{"compound": "organosilicate glass (SiCOH) with one methyl group to three Si (modelled as Si30C10O55H30)", "system": "one triplet O2 molecule, at one cell's lowest site, centred 2.75 Å from the nearest atom of the undisturbed glass, closest contact O to H 2.55 Å, at rest", "method": "r2SCAN+rVV10", "remark": "the glass is a bond-switching model; the search can miss sites where the gas takes an electron or reacts", "highest harmonic eigenfrequency of the guest with the glass immobilised [cm⁻¹]": 1630, "2nd highest harmonic vibrational wavenumber of the guest in the rigid glass [cm⁻¹]": 90, "3rd highest harmonic frequency from the guest-only partial Hessian [cm⁻¹]": 80, "4th highest harmonic vibrational wavenumber of the guest in the rigid glass [cm⁻¹]": 70, "5th highest harmonic vibrational wavenumber of the guest in the rigid glass [cm⁻¹]": 60, "6th highest harmonic vibrational wavenumber of the guest in the rigid glass [cm⁻¹]": 50}
{"compound": "amorphous SiO2 of ordinary density, built by bond switching", "system": "one He atom, at one cell's lowest site, centred 2.93 Å from the nearest atom of the undisturbed glass, closest contact He to O 2.94 Å, at rest", "method": "r2SCAN+rVV10", "remark": "the glass is a bond-switching model", "highest harmonic eigenfrequency of the guest with the glass immobilised [cm⁻¹]": 130, "2nd highest harmonic vibrational wavenumber of the guest in the rigid glass [cm⁻¹]": 60}
{"compound": "organosilica glass (SiCOH) with equimolar CH3 and Si (model composition Si₂₂C₂₂O₃₃H₆₆)", "system": "one CH4 molecule, static geometry at the minimum-energy site of one simulation cell, centre 2.07 Å from the closest atom of the guest-free glass, closest contact H···H = 2.50 Å", "method": "r2SCAN+rVV10", "remark": "the glass is a bond-switching model", "7th highest harmonic vibrational wavenumber of the guest in the rigid glass [cm⁻¹]": 1320, "8th highest harmonic vibrational wavenumber of the guest in the rigid glass [cm⁻¹]": 1310, "9th highest harmonic vibrational wavenumber of the guest in the rigid glass [cm⁻¹]": 1300, "10th highest harmonic vibrational wavenumber of the guest in the rigid glass [cm⁻¹]": 200, "11th highest harmonic vibrational wavenumber of the guest in the rigid glass [cm⁻¹]": 170, "12th highest harmonic vibrational wavenumber of the guest in the rigid glass [cm⁻¹]": 120}
{"compound": "amorphous Si₄₀C₄₄H₆₀ (SiC:H, [H] = 42 at.%)", "system": "one N2 molecule, at the top of the barrier in one periodic cell's bottleneck, closest contact 2.11 Å between N of the gas and H of the glass, opening centred 1.39 Å from the nearest atom of the undisturbed structure", "method": "r2SCAN+rVV10", "remark": "the glass is a bond-switching model", "highest harmonic eigenfrequency of the guest with the glass immobilised [cm⁻¹]": 2480, "2nd highest harmonic vibrational wavenumber of the guest in the rigid glass [cm⁻¹]": 260, "3rd highest harmonic frequency from the guest-only partial Hessian [cm⁻¹]": 230, "4th highest harmonic vibrational wavenumber of the guest in the rigid glass [cm⁻¹]": 160, "5th highest harmonic vibrational wavenumber of the guest in the rigid glass [cm⁻¹]": 150}
{"compound": "amorphous SiBCN with 8 at.% H (Si₂₈B₂₄N₅₄C₈H₁₀ model)", "system": "one CO2 molecule, guest stationary in the most stable position of one cell, its centre 2.78 Å from the nearest atom of the empty glass, nearest guest–host pair O–H at 2.20 Å", "method": "r2SCAN+rVV10", "remark": "the glass is a bond-switching model; for the intact gas, which may also react with the glass", "highest harmonic eigenfrequency of the guest with the glass immobilised [cm⁻¹]": 2390, "2nd highest harmonic vibrational wavenumber of the guest in the rigid glass [cm⁻¹]": 1340, "3rd highest harmonic frequency from the guest-only partial Hessian [cm⁻¹]": 620, "4th highest harmonic vibrational wavenumber of the guest in the rigid glass [cm⁻¹]": 570, "5th highest harmonic vibrational wavenumber of the guest in the rigid glass [cm⁻¹]": 200, "6th highest harmonic vibrational wavenumber of the guest in the rigid glass [cm⁻¹]": 140}
{"compound": "borophosphosilicate glass with three B and two P to 14 Si (modelled as Si28B6P4O75)", "system": "one NO molecule, at one cell's bottleneck, in a ring of 4 Si, 1 B, 2 P and 7 O atoms, centred 1.88 Å from the nearest atom of the undisturbed glass, closest contact N to O 2.33 Å, at the transition state", "method": "r2SCAN+rVV10", "remark": "the glass is a bond-switching model; the search can miss sites where the gas takes an electron or reacts", "highest harmonic eigenfrequency of the guest with the glass immobilised [cm⁻¹]": 1940, "2nd highest harmonic vibrational wavenumber of the guest in the rigid glass [cm⁻¹]": 340, "3rd highest harmonic frequency from the guest-only partial Hessian [cm⁻¹]": 270, "4th highest harmonic vibrational wavenumber of the guest in the rigid glass [cm⁻¹]": 240, "5th highest harmonic vibrational wavenumber of the guest in the rigid glass [cm⁻¹]": 190}
{"compound": "p-OSG (SiCOH) with 2 CH3 per 3 Si (cell composition Si₂₇C₁₈O₄₅H₅₄)", "system": "one CH4 molecule, at the top of the barrier in one periodic cell's bottleneck, closest contact 2.29 Å between H of the gas and O of the glass, opening centred 2.39 Å from the nearest atom of the undisturbed structure", "method": "r2SCAN+rVV10", "remark": "the glass is a bond-switching model; a lower path may be missing; the top is approximate, as no saddle converged", "highest harmonic eigenfrequency of the guest with the glass immobilised [cm⁻¹]": 3170, "2nd highest harmonic vibrational wavenumber of the guest in the rigid glass [cm⁻¹]": 3140, "3rd highest harmonic frequency from the guest-only partial Hessian [cm⁻¹]": 3120, "4th highest harmonic vibrational wavenumber of the guest in the rigid glass [cm⁻¹]": 3010, "5th highest harmonic vibrational wavenumber of the guest in the rigid glass [cm⁻¹]": 1550, "6th highest harmonic vibrational wavenumber of the guest in the rigid glass [cm⁻¹]": 1550}
{"compound": "fluorinated silicate glass (SiOF) containing 7 at.% F (Si₃₆F₈O₆₈ cell)", "system": "one triplet O2 molecule, at the top of the barrier in one periodic cell's bottleneck, closest contact 2.64 Å between O of the gas and F of the glass, opening centred 2.51 Å from the nearest atom of the undisturbed structure", "method": "r2SCAN+rVV10", "remark": "the glass is a bond-switching model; the search can miss sites where the gas takes an electron or reacts", "highest harmonic eigenfrequency of the guest with the glass immobilised [cm⁻¹]": 1630, "2nd highest harmonic vibrational wavenumber of the guest in the rigid glass [cm⁻¹]": 190, "3rd highest harmonic frequency from the guest-only partial Hessian [cm⁻¹]": 180, "4th highest harmonic vibrational wavenumber of the guest in the rigid glass [cm⁻¹]": 130, "5th highest harmonic vibrational wavenumber of the guest in the rigid glass [cm⁻¹]": 120}
{"compound": "amorphous SiOCN with 11 at.% H (Si₄₀O₄₀N₁₈C₁₀H₁₄ model)", "system": "one Kr atom, at one cell's bottleneck, in a ring of 11 Si, 2 C, 2 N and 7 O atoms, centred 2.29 Å from the nearest atom of the undisturbed glass, closest contact Kr to H 2.47 Å, at the transition state", "method": "r2SCAN+rVV10", "remark": "the glass is a bond-switching model", "highest harmonic eigenfrequency of the guest with the glass immobilised [cm⁻¹]": 140, "2nd highest harmonic vibrational wavenumber of the guest in the rigid glass [cm⁻¹]": 110}
{"compound": "amorphous Ta2O5", "system": "one N2 molecule, at one cell's lowest site, centred 3.24 Å from the nearest atom of the undisturbed glass, closest contact N to O 2.96 Å, at rest", "method": "r2SCAN+rVV10", "remark": "a learned potential made the glass", "highest harmonic eigenfrequency of the guest with the glass immobilised [cm⁻¹]": 2490, "2nd highest harmonic vibrational wavenumber of the guest in the rigid glass [cm⁻¹]": 140, "3rd highest harmonic frequency from the guest-only partial Hessian [cm⁻¹]": 120, "4th highest harmonic vibrational wavenumber of the guest in the rigid glass [cm⁻¹]": 110, "5th highest harmonic vibrational wavenumber of the guest in the rigid glass [cm⁻¹]": 80, "6th highest harmonic vibrational wavenumber of the guest in the rigid glass [cm⁻¹]": 60}
{"compound": "amorphous Si₅₂N₅₆H₁₆ (a model of Si-rich SiN:H at 13 at.% H concentration)", "system": "one H2O molecule, static geometry at the minimum-energy site of one simulation cell, centre 1.98 Å from the closest atom of the guest-free glass, closest contact H···H = 1.79 Å", "method": "r2SCAN+rVV10", "remark": "the glass is a bond-switching model; for the intact gas, which may also react with the glass", "highest harmonic eigenfrequency of the guest with the glass immobilised [cm⁻¹]": 3740, "2nd highest harmonic vibrational wavenumber of the guest in the rigid glass [cm⁻¹]": 3280, "3rd highest harmonic frequency from the guest-only partial Hessian [cm⁻¹]": 1590, "4th highest harmonic vibrational wavenumber of the guest in the rigid glass [cm⁻¹]": 840, "5th highest harmonic vibrational wavenumber of the guest in the rigid glass [cm⁻¹]": 550, "6th highest harmonic vibrational wavenumber of the guest in the rigid glass [cm⁻¹]": 450}
{"compound": "H-free a-SiO_xC_y with 9 at.% C (cell composition Si₄₂C₁₀O₆₄)", "system": "one N2 molecule, guest stationary in the most stable position of one cell, its centre 3.27 Å from the nearest atom of the empty glass, nearest guest–host pair N–O at 3.07 Å", "method": "r2SCAN+rVV10", "remark": "the glass is a bond-switching model; for the intact gas, which may also react with the glass", "highest harmonic eigenfrequency of the guest with the glass immobilised [cm⁻¹]": 2490, "2nd highest harmonic vibrational wavenumber of the guest in the rigid glass [cm⁻¹]": 120, "3rd highest harmonic frequency from the guest-only partial Hessian [cm⁻¹]": 60, "4th highest harmonic vibrational wavenumber of the guest in the rigid glass [cm⁻¹]": 40, "5th highest harmonic vibrational wavenumber of the guest in the rigid glass [cm⁻¹]": 40}
{"compound": "vitreous Al₃O₃N", "system": "one He atom, guest stationary in the most stable position of one cell, its centre 2.26 Å from the nearest atom of the empty glass, nearest guest–host pair He–O at 2.35 Å", "method": "r2SCAN+rVV10", "remark": "a learned potential made the glass", "highest harmonic eigenfrequency of the guest with the glass immobilised [cm⁻¹]": 480, "2nd highest harmonic vibrational wavenumber of the guest in the rigid glass [cm⁻¹]": 330, "3rd highest harmonic frequency from the guest-only partial Hessian [cm⁻¹]": 160}
{"compound": "amorphous Si₃₆N₂₂C₂₈H₅₄ (SiCN:H, [H] = 39 at.%)", "system": "one CH4 molecule, static geometry at the minimum-energy site of one simulation cell, centre 2.66 Å from the closest atom of the guest-free glass, closest contact H···H = 2.36 Å", "method": "r2SCAN+rVV10", "remark": "the glass is a bond-switching model", "13th highest harmonic vibrational wavenumber of the guest in the rigid glass [cm⁻¹]": 120, "14th highest harmonic vibrational wavenumber of the guest in the rigid glass [cm⁻¹]": 90, "15th highest harmonic vibrational wavenumber of the guest in the rigid glass [cm⁻¹]": 70}
{"compound": "amorphous SiO2 with one OH group to six Si (modelled as Si36O75H6)", "system": "one HF molecule, at one cell's lowest site, centred 2.51 Å from the nearest atom of the undisturbed glass, closest contact H to O 1.81 Å, at rest", "method": "r2SCAN+rVV10", "remark": "the glass is a bond-switching model", "highest harmonic eigenfrequency of the guest with the glass immobilised [cm⁻¹]": 3630, "2nd highest harmonic vibrational wavenumber of the guest in the rigid glass [cm⁻¹]": 730, "3rd highest harmonic frequency from the guest-only partial Hessian [cm⁻¹]": 540, "4th highest harmonic vibrational wavenumber of the guest in the rigid glass [cm⁻¹]": 160, "5th highest harmonic vibrational wavenumber of the guest in the rigid glass [cm⁻¹]": 130, "6th highest harmonic vibrational wavenumber of the guest in the rigid glass [cm⁻¹]": 90}
{"compound": "hydrogenated amorphous silicon, with 10% H (modelled as H12Si108)", "system": "one H2O molecule, at one cell's lowest site, centred 2.54 Å from the nearest atom of the undisturbed glass, closest contact H to H 1.83 Å, at rest", "method": "r2SCAN+rVV10", "remark": "a learned potential made the glass; for the intact gas, which may also react with the glass", "7th highest harmonic vibrational wavenumber of the guest in the rigid glass [cm⁻¹]": 290, "8th highest harmonic vibrational wavenumber of the guest in the rigid glass [cm⁻¹]": 160, "9th highest harmonic vibrational wavenumber of the guest in the rigid glass [cm⁻¹]": 140}